Computed values

Task: estimate the rev-vdW-DF2//r²SCAN+rVV10 result for the reaction AlMe2* → AlMe* + Me* (further dissociation; following AlMe3 → AlMe2* + Me*; the grafted Al is bonded to two O of the surface) on bare amorphous InGaZnO4 (surface cell area 1.16 nm²) (remark: not checked against measurements; one patch of a glass that a learned potential made).
Answer: reaction energy -0.61 eV

Q: What does HSE give for Au on the Zr site in ordered Hf0.5Zr0.5O2 [P-1] (chemically ordered alloy)?
A: The emission width at 300 K (hole capture at charge -2) is 0.73 eV.

Q: What does ωB97M-V/SMD//B3LYP-D4 with 12 explicit outer waters give for the reaction [Ru(C2H3N3)(H2O)5]³⁺ + C2H3N3 ⇌ [Ru(C2H3N3)2(H2O)4]³⁺ + H2O in aqueous solution (ligand, in any protonation state: 1,2,4-triazole) (remark: this method missed its lab check; the method's mean absolute error on like measurements is 1.8 log units)?
A: The log10 of the binding constant at 25 °C is 6.2 and the standard Gibbs energy of reaction at 25 °C is -35.5 kJ/mol.

Task: estimate the DFT-LDA result for polar orthorhombic (Pca21) Hf0.5Zr0.5O2 with Ti on 6.25% of the cation sites (fully relaxed, one Hf15Zr15Ti2O64 SQS, lowest unconstrained polarization switching pathway found for 32 f.u.) (remark: not checked against measurements).
Answer: switching barrier 50.6 meV per formula unit

Task: estimate the RPBE//PBE0-D3(BJ) result for the gas-phase reaction Al(CH3CH(CH2)CH3)2Cl → Al(CH3CH(CH2)CH3)Cl + CH3CH(CH2)CH3 (remark: not checked against measurements).
Answer: reaction enthalpy at 298 K 269.2 kJ/mol

Task: estimate the PBE0-D3(BJ)//ωB97X-D3(BJ) result for the loss of I⁻ from IrI2 on gas-phase electron attachment to leave neutral IrI (remark: not checked against measurements).
Answer: thermochemical threshold energy at 0 K -0.08 eV

Task: estimate the r²SCAN + T-matrix and Boltzmann transport result for vanadium on the Hf site in monoclinic hafnium oxide (defects of charge +1, no scattering by free electrons or holes, mean over crystal directions) (remark: this method missed its lab check on dopants that give free carriers; the defect's scattering is probably a little low; the host's anharmonic force constants fit less well than usual).
Answer: lattice thermal conductivity at 300 K (1e17 defects/cm³) 13.0 W/(m K), lattice thermal conductivity at 300 K (1e18 defects/cm³) 13.0 W/(m K), lattice thermal conductivity at 300 K (1e19 defects/cm³) 12.7 W/(m K), lattice thermal conductivity at 300 K (1e20 defects/cm³) 10.8 W/(m K) and lattice thermal conductivity at 300 K (1e21 defects/cm³) 5.90 W/(m K)

Task: estimate the r²SCAN result for Rh substituting for Al at the Σ5 (310)[001] symmetric tilt grain boundary in RhAl with the CsCl structure (minimum-energy site, area per antisite 0.84 nm²).
Answer: shortest Rh-Al distance from the antisite atom 2.30 Å, shortest Rh-Rh distance from the antisite atom 2.66 Å, Bader charge of the Rh antisite atom -0.93 e and Voronoi volume of the Rh antisite atom 15.0 Å³